Calculations on ZrSnHf2Si2O12 (C2) with DFT-LDA (remark: doubtful: the cell and its end members may not have kept one structure) yield an E_mix (ref. SnHfSiO6 and ZrHfSiO6, both P2) of -1.176 meV per atom.